Calculated properties

Compound, System, Method, Remark, Vertical transition level εv(+1 → +2) above the orthorhombic HfO2 valence band maximum [eV], "Offset ΔQ of the potential energy minima in the configuration coordinate diagram, +2/+1 [amu^½ Å]"
an O vacancy near the interface of orthorhombic HfO2(100) on amorphous Al2O3, "5.9 Å into the orthorhombic HfO2 from interface 1, at a site bonded to 3 Hf", HSE06, one site in one model; a metastable level; the defect moves or rebonds away from this site; this method missed its lab check; includes rebonding, 2.52, 15.8